{"formula": "Ru_Rh at the Σ5 (310)[001] STGB of CsCl-type RhAl", "case": "areal solute density 1/0.84 nm⁻²", "xc": "RPBE", "remark": "not checked against measurements", "solute binding energy at the most stable site relative to a substitutional site in bulk RhAl, negative if bound [eV]": 0.15}